VWMoMn [F-43m], Nb substituting for V, 1 in 8 by hybrid DFT (HSE06) (remark: doubtful: it includes the strain energy of another functional's geometry) → substitution energy 0.19 eV